Simulation summary

## Ta (space group Im-3m), Cl trapped at a vacancy, vacancies in equilibrium, under 1 bar each of HCl and H2, if no compound forms
RPBE on rescaled r²SCAN geometries results
remark: not checked against measurements
log10 of the solubility in Cl atoms per host atom (100 °C): -42.2
log10 of the solubility in Cl atoms per host atom (400 °C): -25.2
log10 of the solubility in Cl atoms per host atom (800 °C): -17.2

## purple plague (space group Fm-3m, No. 225), point defect Cl_i, under 1 bar each of HCl and H2, if no compound forms
RPBE on rescaled r²SCAN geometries results
remark: not checked against measurements
log10 of the solubility in Cl atoms per host atom (100 °C): -49.9
log10 of the solubility in Cl atoms per host atom (400 °C): -29.3
log10 of the solubility in Cl atoms per host atom (800 °C): -19.6

## nickel (space group Fm-3m, No. 225), point defect Cl_i, ferromagnetic, under 1 bar each of HCl and H2, if no compound forms
PBEsol on rescaled RPBE geometries results
remark: not checked against measurements
log10 of the solubility in Cl atoms per host atom (100 °C): -76.8
log10 of the solubility in Cl atoms per host atom (400 °C): -45.0
log10 of the solubility in Cl atoms per host atom (800 °C): -30.1

## platinum (space group Fm-3m, No. 225), point defect Cl_i, under 1 bar of Cl2, if no compound forms
RPBE on rescaled r²SCAN geometries results
remark: not checked against measurements; run without spin, though r2SCAN would give the crystal moments; the small cell strains the interstitial, raising its energy
log10 of the solubility in Cl atoms per host atom (100 °C): -77.3
log10 of the solubility in Cl atoms per host atom (400 °C): -45.0
log10 of the solubility in Cl atoms per host atom (800 °C): -30.0

## rhodium aluminide (space group Pm-3m, No. 221), point defect Cl_i, under 1 bar of Cl2, if no compound forms
RPBE on rescaled r²SCAN geometries results
remark: not checked against measurements; the small cell strains the interstitial, raising its energy
log10 of the solubility in Cl atoms per host atom (100 °C): -96.9
log10 of the solubility in Cl atoms per host atom (400 °C): -55.6
log10 of the solubility in Cl atoms per host atom (800 °C): -36.4

## Al1 Sc1 (space group Pm-3m, No. 221), point defect Cl_i, under 1 bar each of HCl and H2, if no compound forms
r²SCAN+rVV10 on rescaled r²SCAN geometries results
remark: not checked against measurements
log10 of the solubility in Cl atoms per host atom (100 °C): -27.5
log10 of the solubility in Cl atoms per host atom (400 °C): -17.5
log10 of the solubility in Cl atoms per host atom (800 °C): -12.7

## Al1 Mo3 (space group Pm-3n, No. 223), point defect Cl_i, under 1 bar of Cl2, if no compound forms
RPBE on rescaled r²SCAN geometries results
remark: not checked against measurements
log10 of the solubility in Cl atoms per host atom (100 °C): -92.3
log10 of the solubility in Cl atoms per host atom (400 °C): -53.4
log10 of the solubility in Cl atoms per host atom (800 °C): -35.2